ZnCdSn2P3As (P1) (+2% biaxial strain in the (001) plane) was studied in LAK, where its computed band gap equals 1.02 eV.
ScGa₂AlN₄ (No. 156) was studied in DD-RSH-CAM, where its computed band gap equals 4.08 eV.
Within DFT-LDA, Hg3As2I2 (C2/m) is found to have a computed band gap of 0.00 eV.
Li₃Ga (No. 225) (at 3 GPa) was studied in r2SCAN meta-GGA, where its computed band gap equals 0.00 eV.
Within HSE06 hybrid DFT, PdCuSb₂ (No. 164) is found to have a computed band gap of 0.00 eV.
V₂Mn (No. 139) (-1% biaxial strain in the (110) plane) was studied in DFT (PBEsol), where its computed band gap equals 0.00 eV.
Rb₂AuCl (No. 166) was studied in DFT (PBEsol), where its computed band gap equals 2.68 eV.
Within HSE03, V3C2N (C2/m) is found to have a computed band gap of 0.00 eV.
Within HSE06 hybrid DFT, In₃GaAsSb₃ (No. 160) (on the lattice of In3GaPSb3) is found to have a computed band gap of 0.00 eV.
Within rVV10, ZrTaS₄ (No. 8) is found to have a computed band gap of 0.00 eV.
Within PBEsol0, HfSSe (No. 156) (at 2 GPa) is found to have a computed band gap of 1.57 eV.
In₂GaAs₃ (No. 119) was studied in HSE06 hybrid DFT, where its computed band gap equals 0.50 eV.